Task: estimate the r2SCAN+D3(BJ) result for 1T'-molybdenum ditelluride.
Answer: average bond length from Mo to its 8 closest atoms 2.785 angstrom